Calculated properties

DD-RSH-CAM gives a vacant O site in bismuth oxysulphide (Bi2O2S) [#58] (remark: further charges may be stable) a trap level Et − Ev (+/2+) of 1.58 eV, a trap depth Ec − Et (+/2+) of 0.00 eV, a trap level Et − Ev (0/+) of 1.57 eV and a trap depth Ec − Et (0/+) of 0.00 eV.
r2SCAN meta-GGA gives a complex of Y incorporated on the Al sublattice and Ga incorporated on the Al sublattice in wurtzite aluminium nitride [#186] a trap level Et − Ev (0/+) of -0.22 eV.
r2SCAN+rVV10 with HSE06 band edges gives Tb incorporated on the Te sublattice in vacancy-ordered double perovskite cesium hexaiodotellurate(IV) (remark: further charges may be stable; 4f levels left out) a trap level Et − Ev (-/0) of 0.74 eV and a trap depth Ec − Et (-/0) of 1.03 eV.
HSE06 hybrid DFT gives Mg incorporated on the Pr sublattice in cesium praseodymium sulfide (CsPrS2) [#166] (remark: 4f levels left out) a trap level Et − Ev (+/3+) of 0.74 eV, a trap depth Ec − Et (+/3+) of 2.26 eV, a trap level Et − Ev (-/+) of 0.98 eV and a trap depth Ec − Et (-/+) of 2.02 eV.